## CuPt2La in R-3m
r2SCAN results
electric field gradient Vzz at Pt: -27.4 ×10²¹ V/m²
EFG asymmetry parameter η at the Pt site: 0.07

## Sr2CN2Cl2 in C2/m, calculated at 600 K
r2SCAN results
monoisotopic lattice thermal conductivity: 2.3 W m⁻¹ K⁻¹
polycrystalline lattice thermal conductivity (100 nm grain size): 1.9 W m⁻¹ K⁻¹
lattice component of thermal diffusivity: 1.3 mm²/s